First-principles data

[r2SCAN] orthorhombic YSc₂RhGa₃Ge₂ (Amm2, no. 38): Vzz at the Y nucleus = 2.63 ×10²¹ V/m², Y-site field-gradient asymmetry parameter = 0.20, Vzz at the Sc nucleus = 1.20 ×10²¹ V/m², Sc-site field-gradient asymmetry parameter = 0.55, Sc NQCC (absolute value) = 6.36 MHz, position of the highest-frequency peak in the scandium NQR spectrum = 1.32 MHz
[r2SCAN] tetragonal Ca₄Co₃In₁₆ (P4/mmm, no. 123): Vzz at the Ca nucleus = -0.66 ×10²¹ V/m², Ca-site field-gradient asymmetry parameter = 0.37, Ca NQCC (absolute value) = 0.651 MHz, position of the highest-frequency peak in the calcium NQR spectrum = 0.138 MHz
[r2SCAN] tetragonal TbCo₂Si₂ (I4/mmm, no. 139): Vzz at the Co nucleus = -3.90 ×10²¹ V/m², Co-site field-gradient asymmetry parameter = 0.00, Co NQCC (absolute value) = 39.6 MHz, position of the highest-frequency peak in the cobalt NQR spectrum = 8.50 MHz, Vzz at the Si nucleus = 2.20 ×10²¹ V/m², Si-site field-gradient asymmetry parameter = 0.00
[r2SCAN+U] Ba3CaLa2Cu6O13 (Cm): Vzz at the Ca nucleus = -1.52 ×10²¹ V/m², Ca-site field-gradient asymmetry parameter = 0.11, Ca NQCC (absolute value) = 1.50 MHz, position of the highest-frequency peak in the calcium NQR spectrum = 0.321 MHz
[r2SCAN+rVV10] rhombohedral La₈AsP₃Se₄ (R3̄m, no. 166): Vzz at the As nucleus = 1.07 ×10²¹ V/m², As-site field-gradient asymmetry parameter = 0.00, As NQCC (absolute value) = 8.05 MHz, position of the highest-frequency peak in the arsenic NQR spectrum = 4.02 MHz, Vzz at the P nucleus = 0.45 ×10²¹ V/m², P-site field-gradient asymmetry parameter = 0.05
[r2SCAN+U] YAc2MoO6 (P21/c): Vzz at the Y nucleus = 1.49 ×10²¹ V/m², Y-site field-gradient asymmetry parameter = 0.32, Vzz at the Ac nucleus = -27.5 ×10²¹ V/m², Ac-site field-gradient asymmetry parameter = 0.16, Vzz at the Mo nucleus = -0.59 ×10²¹ V/m², Mo-site field-gradient asymmetry parameter = 0.79
[r2SCAN] orthorhombic Mg₃TcN₄ (Pmn2₁, no. 31): Vzz at the Tc nucleus = -6.75 ×10²¹ V/m², Tc-site field-gradient asymmetry parameter = 0.36, Tc NQCC (absolute value) = 21.1 MHz, position of the highest-frequency peak in the technetium NQR spectrum = 3.47 MHz
[r2SCAN] Zn4Si2O7(OH)2 (Cm): Vzz at the Si nucleus = 1.39 ×10²¹ V/m², Si-site field-gradient asymmetry parameter = 0.25
[r2SCAN+rVV10] monoclinic CaGd₂Te₄ (P2/m, no. 10): Vzz at the Ca nucleus = -1.00 ×10²¹ V/m², Ca-site field-gradient asymmetry parameter = 0.12, Ca NQCC (absolute value) = 0.989 MHz, position of the highest-frequency peak in the calcium NQR spectrum = 0.212 MHz
[r2SCAN+rVV10] monoclinic K₂PbMgCl₆ (P2₁/c, no. 14): Vzz at the K nucleus = -0.91 ×10²¹ V/m², K-site field-gradient asymmetry parameter = 0.38, K NQCC (absolute value) = 1.33 MHz, position of the highest-frequency peak in the potassium NQR spectrum = 0.681 MHz, Vzz at the Pb nucleus = -2.31 ×10²¹ V/m², Pb-site field-gradient asymmetry parameter = 0.61
[r2SCAN] tetragonal Na₂HI (P4/nmm, no. 129): Vzz at the H nucleus = -0.017 ×10²¹ V/m², H-site field-gradient asymmetry parameter = 0.00, H NQCC (absolute value) = 0.0012 MHz, position of the highest-frequency peak in the hydrogen NQR spectrum = 0.0009 MHz, Vzz at the I nucleus = -2.02 ×10²¹ V/m², I-site field-gradient asymmetry parameter = 0.00
[r2SCAN+rVV10] TaMoSe4 (P-6m2): Vzz at the Ta nucleus = -17.2 ×10²¹ V/m², Ta-site field-gradient asymmetry parameter = 0.00, Ta NQCC (absolute value) = 1321 MHz, position of the highest-frequency peak in the tantalum NQR spectrum = 283 MHz, Vzz at the Mo nucleus = -8.08 ×10²¹ V/m², Mo-site field-gradient asymmetry parameter = 0.00
[r2SCAN] monoclinic Ag₂PtF₈ (C2/m, no. 12): Vzz at the Ag nucleus = 18.6 ×10²¹ V/m², Ag-site field-gradient asymmetry parameter = 0.07
[r2SCAN+U] rhombohedral Co₂MnFe₃(PO₄)₆ (R3, no. 146): Vzz at the Mn nucleus = 1.13 ×10²¹ V/m², Mn-site field-gradient asymmetry parameter = 0.12, Mn NQCC (absolute value) = 9.01 MHz, position of the highest-frequency peak in the manganese NQR spectrum = 2.69 MHz
[r2SCAN+rVV10] orthorhombic TlSO₂Br (Pmmn, no. 59): Vzz at the Br nucleus = 9.68 ×10²¹ V/m², Br-site field-gradient asymmetry parameter = 0.48, Br NQCC (absolute value) = 72.3 MHz, position of the highest-frequency peak in the bromine NQR spectrum = 37.5 MHz, Vzz at the O nucleus = -9.57 ×10²¹ V/m², O-site field-gradient asymmetry parameter = 0.44
[r2SCAN] rhombohedral Ag₄PbP₁₀ (R3m, no. 160): Vzz at the Pb nucleus = -13.0 ×10²¹ V/m², Pb-site field-gradient asymmetry parameter = 0.00